In2Si2P3Br3, sheet, on the lattice of Al2Si2P3Br3 by GW (G₀W₀@r2SCAN) -> computed band gap 2.88 eV
alpha-quartz GeO2 by r2SCAN -> me* 0.41 m₀
HfCoGe (Pnma), -1.2% biaxial strain in the (001) plane by MACE-MPA-0 (machine-learned potential) -> V/N 15.2 A^3/atom
AlF6Rb3 (I4/mmm) by HSE06 -> crystal density 3.527 g/cm^3, average nearest-neighbour interatomic distance 2.093 Å, cell length a 6.337 Å, length of lattice vector c 9.316 Å, Rb-site bond distance averaged over the first neighbor shell 2.717 Å
CuN2Ni7 (P4/mmm) by MVS -> computed band gap 0.00 eV
Ge2LuMn2 (I4/mmm) by LAK -> total magnetic moment per atom 1.47 μB per atom
MgN4WZn2 (I-42m) by MS-B86bl -> hole conductivity effective mass (directional harmonic mean) 0.841 m₀
As4In8N3Sb (P3m1) by MACE-MPA-0 (machine-learned potential) -> formation energy from the elements 0.08 eV/atom
ordered Rb0.5K0.5P3 (I422) by r2SCAN -> V/N 32.5 A^3/atom
C13H10N4O5 (C2), external pressure of 2 GPa by HISS -> computed band gap 3.05 eV
CoMn (P3m1), +2.4% biaxial strain in the (10-10) plane by PBEsol+SOC -> total magnetic moment per atom 0.70 μB per atom
Fe3PtNi4 (Pmmm) by WC -> DOS within ~0.2 eV of EF 0.864 states/eV per atom, spin polarization near EF -55.03 %, maximum local spin moment 2.833 Bohr magnetons
Re2S7SeSn2 (P3m1) by rVV10 -> elastic stiffness constant C13 18.05 GPa, elastic stiffness constant C33 42.14 GPa, elastic stiffness constant C44 12.44 GPa, maximum local spin moment 0.720 Bohr magnetons, Poisson's ratio (Voigt–Reuss–Hill average) 0.290
AcLaTl2Te3Se (C2/m), +1% biaxial strain in the (001) plane by HSE06 -> cell length a 16.36 Å, b-axis length 9.437 Å, length of lattice vector c 9.724 Å, crystal density 6.639 g/cm^3, average nearest-neighbour interatomic distance 3.239 Å, smallest first-neighbour distance of tellurium 3.250 Å
YPd2Mg3 (P6/mmm) by optB86b-vdW -> DOS within ~0.2 eV of EF 0.575 states/eV per atom
Fe13Ge3 (Pm-3m), -3% uniaxial strain parallel to [111] by HSE06 (remark: doubtful) -> strain energy 8.677 meV/atom, uniaxial tensile stress (negative in compression) -7.163 GPa
TaNiPt (C2/m) by HSE06 -> computed band gap 0.00 eV
CaO8P2Ti (C2/m) by PBEsol (remark: doubtful) -> me* 2.30 m₀
MnNiS3Se (Cm) by PBEsol+DMFT -> long-time d-shell moment in the paramagnet (maximum over sites) 3.029 Bohr magnetons, max. d-shell μ_inst 3.304 Bohr magnetons
Br6CdCrK (P312), (0001) in-plane biaxial strain of -0.5% by PBEsol -> maximum local spin moment 2.876 Bohr magnetons, strain energy 0.197 meV/atom, ⟨σ∥⟩ (tension positive) -0.182 GPa
Al2GeS (I-42d) by MACE-MPA-0 (machine-learned potential) -> formation energy from the elements -0.41 eV/atom
SZr (P4/nmm), (110) in-plane biaxial strain of -3% by HSE06 -> DOS within ~0.2 eV of EF 0.439 states/eV per atom
Co3Fe8Ni3Pt2 (Amm2), (100) in-plane biaxial strain of -1.6% by PBEsol -> longest Co bond length in the first coordination shell 2.629 Å, out-of-plane strain normal to (100) 1.529 %
ordered Hf0.75Ti0.25Se2 (R-3m), with the lattice vectors of Hf3TiS8 by r2SCAN+D3(BJ) -> DOS within ~0.4 eV of EF 0.140 states/eV per atom, G_VRH 28.52 GPa, E_Hill 75.35 GPa, elastic stiffness constant C11 153.5 GPa, elastic stiffness constant C12 44.64 GPa, elastic stiffness constant C13 36.52 GPa